First-principles data

α-cristobalite SiO<sub>2</sub>(101) with a single-silanol density of 4.9 nm⁻², reaction O-SiH2(NMe2)* + H2O → O-SiH2(OH)* + HNMe2 (co-reactant's ligand exchange; following O-H* + SiH2(NMe2)2 → O-SiH2(NMe2)* + HNMe2; the grafted Si is bonded to one O of the surface), 1.63 nm² cell / HSE06-D3(BJ)//r2SCAN+rVV10 with a ωB97M-V cluster correction (remark: r2SCAN+rVV10 missed its lab check on barriers) / activation barrier (from the adsorbed state): 0.71 eV / transition-state energy (relative to the separated reactants): 0.01 eV / reverse barrier (from the adsorbed products): 0.78 eV / overall barrier (largest rise from any state to a later one, desorption included): 0.71 eV